Simulation summary

1. orthorhombic Ag2HgSiSe2S2 (Pmn2_1): r2SCAN E_form -0.36 eV/atom
2. τ-Zr2Co21B6: r2SCAN E_form -0.20 eV/atom
3. BaSi4O9 (P-6c2): r2SCAN E_form -3.10 eV/atom
4. monoclinic TlCoF5 (C2/c): r2SCAN E_form -2.09 eV/atom
5. LaCu3Cr4O12 (Im-3): r²SCANh E_form -2.02 eV/atom
6. cubic Sc3Al5O12 (Ia-3d): r2SCAN E_form -3.49 eV/atom
7. rhombohedral Zr3AsTe3 (R3m): r²SCAN+rVV10 E_form -1.06 eV/atom
8. cubic Ti6InBi (Pm-3): r2SCAN E_form -0.19 eV/atom